Computed values

monoclinic HfO2 (space group P21/c), S on O's site, charge +1, spin 1/2, on the O site with 3 Hf at a mean 2.08 Å, about C1 symmetry, nucleus: O with 4 Hf at 2.16 to 2.28 Å, 2.82 Å from the atom with the most spin
functional: DD-PBE0 on HSE06 geometries
remark: this charge is never the stable one
isotropic ¹⁷O hyperfine coupling a: -17.9 MHz
axial ¹⁷O hyperfine coupling b (A∥ = a + 2b): -7.90 MHz
quadrupole coupling eQVzz/h of ¹⁷O: -0.62 MHz
net spin on the atom (in its Voronoi cell): 0.052 electrons

IGZO (space group P2/m), substitutional sulfur on the oxygen site (SO), Ga and Zn ordered in rows, charge +3, spin 1/2, on the O site with 3 In and 1 Zn at a mean 2.12 Å, about C1 symmetry, nucleus: O with 2 Zn at 1.85 to 1.97 Å and 1 Ga at 1.86 Å, 3.37 Å from the atom with the most spin
functional: PBEsol on HSE06 geometries
remark: this charge is never the stable one
isotropic ¹⁷O hyperfine coupling a: -9.86 MHz
axial ¹⁷O hyperfine coupling b (A∥ = a + 2b): -7.57 MHz
quadrupole coupling eQVzz/h of ¹⁷O: 4.19 MHz
net spin on the atom (in its Voronoi cell): 0.047 electrons

low quartz (silicon dioxide), fluorine interstitial complexed with the fluorine interstitial (F_i–F_i), charge -1, spin 1/2, about C1 symmetry, nucleus: O with 2 Si at 1.61 to 1.62 Å, 2.61 Å from the atom with the most spin
functional: PBEsol on HSE06 geometries
remark: this charge is never the stable one; HSE06, which gave the structure, may spread the hole too far
isotropic ¹⁷O hyperfine coupling a: -8.86 MHz
axial ¹⁷O hyperfine coupling b (A∥ = a + 2b): -5.37 MHz
quadrupole coupling eQVzz/h of ¹⁷O: -5.12 MHz
net spin on the atom (in its Voronoi cell): 0.032 electrons

wurtzite zinc(II) oxide (space group P6_3mc), substitutional arsenic on the oxygen site (AsO), charge 0, spin 1/2, about Cs symmetry, nucleus: O with 4 Zn at 1.97 to 1.98 Å, 3.21 Å from the atom with the most spin
functional: DD-PBE0 on HSE06 geometries
isotropic ¹⁷O hyperfine coupling a: -28.6 MHz
axial ¹⁷O hyperfine coupling b (A∥ = a + 2b): -9.50 MHz
quadrupole coupling eQVzz/h of ¹⁷O: -0.98 MHz
net spin on the atom (in its Voronoi cell): 0.062 electrons

alpha-aluminium oxide (space group R-3c), copper interstitial (Cu_i), charge 0, spin 1/2, about C1 symmetry, nucleus: O with 4 Al at 1.85 to 2.02 Å, 1.85 Å from the atom with the most spin
functional: PBEsol on HSE06 geometries
remark: this charge is never the stable one
isotropic ¹⁷O hyperfine coupling a: -32.2 MHz
axial ¹⁷O hyperfine coupling b (A∥ = a + 2b): -1.46 MHz
quadrupole coupling eQVzz/h of ¹⁷O: 2.32 MHz
net spin on the atom (in its Voronoi cell): 0.013 electrons

monoclinic zirconium oxide, oxygen divacancy (VO–VO), charge -1, spin 1/2, on the O site with 4 Zr at a mean 2.21 Å and the O site with 4 Zr at a mean 2.21 Å, about Ci symmetry, nucleus: O with 3 Zr at 2.05 to 2.15 Å, 3.69 Å from the atom with the most spin, mean of 2 alike
functional: DD-PBE0 on HSE06 geometries
isotropic ¹⁷O hyperfine coupling a: -2.84 MHz
axial ¹⁷O hyperfine coupling b (A∥ = a + 2b): -0.49 MHz
quadrupole coupling eQVzz/h of ¹⁷O: -0.50 MHz
net spin on the atom (in its Voronoi cell): 0.015 electrons

rutile stannic oxide, tin vacancy defect (VSn), charge -3, spin 1/2, about C1 symmetry, nucleus: O with 2 Sn at 2.06 to 2.10 Å, with the most spin
functional: DD-PBE0 on HSE06 geometries
isotropic ¹⁷O hyperfine coupling a: -50.7 MHz
axial ¹⁷O hyperfine coupling b (A∥ = a + 2b): -133 MHz
quadrupole coupling eQVzz/h of ¹⁷O: -14.1 MHz
net spin on the atom (in its Voronoi cell): 0.908 electrons

beta-gallia (space group C2/m), substitutional iron on the gallium site (FeGa), charge +1, spin 2, on the Ga site with 6 O at a mean 2.00 Å, about C1 symmetry, nucleus: O with 2 Ga at 1.84 to 1.94 Å and 1 Fe at 1.96 Å, 1.96 Å from the atom with the most spin
functional: hybrid DFT (HSE06)
remark: the ground state is unsure
isotropic ¹⁷O hyperfine coupling a: -20.9 MHz
axial ¹⁷O hyperfine coupling b (A∥ = a + 2b): -4.41 MHz
quadrupole coupling eQVzz/h of ¹⁷O: 4.52 MHz
field-gradient asymmetry η: 0.50
net spin on the atom (in its Voronoi cell): 0.183 electrons
net s spin on the atom (in its PAW sphere): 0.011 electrons

HfZrO4 (space group Pc), interstitial N, polar orthorhombic phase, Hf and Zr in alternate (001) planes, charge +2, spin 1/2, about C1 symmetry, nucleus: O with 1 N at 1.31 Å, 2 Hf at 2.17 to 2.29 Å and 1 Zr at 2.74 Å, 1.31 Å from the atom with the most spin
functional: r2SCAN on HSE06 geometries
remark: in a test radical the isotropic part was over 25% off the all-electron value
isotropic ¹⁷O hyperfine coupling a: -26.9 MHz
axial ¹⁷O hyperfine coupling b (A∥ = a + 2b): -34.4 MHz

hexagonal germanium oxide, substitutional nitrogen on the oxygen site (NO), charge +1, spin 1, about C1 symmetry, nucleus: O with 2 Ge at 1.74 to 1.75 Å, 3.16 Å from the atom with the most spin
functional: DD-PBE0 on HSE06 geometries
remark: a lower, rearranged state exists
isotropic ¹⁷O hyperfine coupling a: -2.44 MHz
axial ¹⁷O hyperfine coupling b (A∥ = a + 2b): -0.97 MHz
quadrupole coupling eQVzz/h of ¹⁷O: -7.35 MHz
net spin on the atom (in its Voronoi cell): 0.009 electrons

rutile TiO2 (space group P42/mnm), Al on Ti's site, charge 0, spin 1/2, about C1 symmetry, nucleus: O with 1 Al at 1.95 Å and 2 Ti at 2.16 to 2.17 Å, with the most spin
functional: hybrid DFT (HSE06)
isotropic ¹⁷O hyperfine coupling a: -52.5 MHz
axial ¹⁷O hyperfine coupling b (A∥ = a + 2b): -131 MHz
quadrupole coupling eQVzz/h of ¹⁷O: -14.3 MHz
field-gradient asymmetry η: 0.10
net spin on the atom (in its Voronoi cell): 0.883 electrons
net s spin on the atom (in its PAW sphere): 0.013 electrons

hafnon (hafnium orthosilicate), silicon on the hafnium site (SiHf), charge -1, spin 1/2, about C1 symmetry, nucleus: O with 1 Si at 1.60 Å and 1 Hf at 2.15 Å, 2.41 Å from the atom with the most spin
functional: DD-PBE0 on HSE06 geometries
isotropic ¹⁷O hyperfine coupling a: -93.0 MHz
axial ¹⁷O hyperfine coupling b (A∥ = a + 2b): -7.92 MHz
quadrupole coupling eQVzz/h of ¹⁷O: 2.72 MHz
net spin on the atom (in its Voronoi cell): 0.065 electrons